Formula  Case  Method  Remark  Result
Ti-substituted Pca2₁ ZrO2, 12.5% of cation sites  (001) film at 0% biaxial strain, one quasi-random Zr28Ti4O64 cell, uniform polarization reversal with oxygen crossing the cation planes, through Pbcm  LDA  not checked against measurements  ferroelectric switching energy barrier 102.7 meV per formula unit; total energy change on polarization reversal with the dopant configuration frozen 0.0 meV per formula unit; c-axis spontaneous polarization, half the polarization change on switching 67.3 μC/cm2
Ti-substituted Pca2₁ HfO2, 12.5% of cation sites  (001) film at +2% biaxial strain, one quasi-random Hf28Ti4O64 cell, lowest unconstrained path found for polarization reversal in 32 formula units  LDA  not checked against measurements; the path passes a structure below both polar states; its saddle is one of uniform reversal  ferroelectric switching energy barrier 3.4 meV per formula unit
vacancy-compensated Be-doped Pca2₁ ZrO2, Be on 3.12% of cation sites and vacancies on 1.56% of O sites  (111) film at +2% biaxial strain, one quasi-random Zr31BeO63 cell, uniform polarization reversal with oxygen crossing the cation planes, through Pbcm  PBEsol  not checked against measurements  ferroelectric switching energy barrier 166.3 meV per formula unit; total energy change on polarization reversal with the dopant configuration frozen 17.7 meV per formula unit; c-axis spontaneous polarization, half the polarization change on switching 76.1 μC/cm2
polar orthorhombic (Pca21) HfO2 with Gd on 6.25% of the cation sites and compensating vacancies on 1.56% of the O sites  (001) film at -1% biaxial strain, one quasi-random Hf30Gd2O63 cell, uniform polarization reversal with oxygen crossing the cation planes, through Pbcm  r2SCAN  not checked against measurements  ferroelectric switching energy barrier 168.0 meV per formula unit; total energy change on polarization reversal with the dopant configuration frozen 3.6 meV per formula unit; c-axis spontaneous polarization, half the polarization change on switching 67.6 μC/cm2
Hf0.5Zr0.5O2 (orthorhombic, Pca21, polar) with 1.56% of the anions replaced by Se  stress-free, one quasi-random Hf16Zr16O63Se cell, uniform polarization reversal through the tetragonal structure  LDA  not checked against measurements; the tetragonal structure is distorted  ferroelectric switching energy barrier 72.7 meV per formula unit; total energy change on polarization reversal with the dopant configuration frozen 3.7 meV per formula unit; c-axis spontaneous polarization, half the polarization change on switching 57.2 μC/cm2
vacancy-compensated Ca-doped Pca2₁ Hf0.75Zr0.25O2, Ca on 6.25% of cation sites and vacancies on 3.12% of O sites  stress-free, one quasi-random Hf23Zr7Ca2O62 cell, uniform polarization reversal with oxygen crossing the cation planes, through Pbcm  HSE06 on r²SCAN+rVV10 geometries  not checked against measurements  ferroelectric switching energy barrier 172.6 meV per formula unit
Ca-Hf co-doped wurtzite AlN with 8.33% Ca and 8.33% Hf on the cation sites  (0001) film at -2% biaxial strain, one quasi-random Al40Ca4Hf4N48 cell, lowest unconstrained path found for polarization reversal in 48 formula units  r2SCAN  not checked against measurements  ferroelectric switching energy barrier 77.0 meV per formula unit
vacancy-compensated Y-doped Pca2₁ HfO2, Y on 12.5% of cation sites and vacancies on 3.12% of O sites  (001) film at +2% biaxial strain, one quasi-random Hf28Y4O62 cell, lowest unconstrained path found for polarization reversal in 32 formula units  HSE06 on r²SCAN+rVV10 geometries  not checked against measurements  ferroelectric switching energy barrier 32.7 meV per formula unit
polar orthorhombic (Pca21) Hf0.5Zr0.5O2 with Y on 3.12% of the cation sites and P on 3.12% of the cation sites  stress-free, one quasi-random Hf15Zr15YPO64 cell, lowest unconstrained path found for polarization reversal in 32 formula units  r2SCAN  not checked against measurements; its saddle is one of uniform reversal  ferroelectric switching energy barrier 26.6 meV per formula unit
vacancy-compensated Zn-doped Pca2₁ Hf0.5Zr0.5O2, Zn on 3.12% of cation sites and vacancies on 1.56% of O sites  (111) film at +2% biaxial strain, one quasi-random Zr16Hf15ZnO63 cell, lowest unconstrained path found for polarization reversal in 32 formula units  LDA  not checked against measurements  ferroelectric switching energy barrier 17.0 meV per formula unit
Be-Ti co-doped wurtzite GaN with 4.17% Be and 4.17% Ti on the cation sites  stress-free, one quasi-random Ga44Be2Ti2N48 cell, lowest unconstrained path found for polarization reversal in 48 formula units  LDA  not checked against measurements  ferroelectric switching energy barrier 113.8 meV per formula unit
polar orthorhombic (Pca21) HfO2 with Y on 6.25% of the cation sites and compensating vacancies on 1.56% of the O sites  (111) film at 0% biaxial strain, one quasi-random Hf30Y2O63 cell, uniform polarization reversal with the polar and spacer layers swapping roles  PBEsol  not checked against measurements  ferroelectric switching energy barrier 60.8 meV per formula unit; total energy change on polarization reversal with the dopant configuration frozen 16.5 meV per formula unit; c-axis spontaneous polarization, half the polarization change on switching 49.2 μC/cm2
Li-Ta co-doped wurtzite GaN with 12.5% Li and 12.5% Ta on the cation sites  stress-free, one quasi-random Ga36Li6Ta6N48 cell, lowest unconstrained path found for polarization reversal in 48 formula units  r2SCAN  not checked against measurements  ferroelectric switching energy barrier 59.9 meV per formula unit
wurtzite GaN with 33.3% Gd on the cation sublattice  (0001) film at -2% biaxial strain, one quasi-random Ga32Gd16N48 cell, lowest unconstrained path found for polarization reversal in 48 formula units  HSE06 on r²SCAN+rVV10 geometries  not checked against measurements  ferroelectric switching energy barrier 34.5 meV per formula unit
Al,Mo-codoped polar orthorhombic HfO2 (Pca2₁) with 6.25% Al and 3.12% Mo on the cation sites  stress-free, one quasi-random Hf29Al2MoO64 cell, uniform polarization reversal with the polar and spacer layers swapping roles  r2SCAN  not checked against measurements  ferroelectric switching energy barrier 23.0 meV per formula unit; total energy change on polarization reversal with the dopant configuration frozen 7.8 meV per formula unit; c-axis spontaneous polarization, half the polarization change on switching 40.8 μC/cm2
polar orthorhombic (Pca21) Hf0.5Zr0.5O2 with Sc on 3.12% of the cation sites and H on 1.56% of the anion sites  stress-free, one quasi-random Zr16Hf15ScO63H cell, uniform polarization reversal with oxygen crossing the cation planes, through Pbcm  r2SCAN  not checked against measurements  ferroelectric switching energy barrier 156.4 meV per formula unit; total energy change on polarization reversal with the dopant configuration frozen 0.7 meV per formula unit; c-axis spontaneous polarization, half the polarization change on switching 67.8 μC/cm2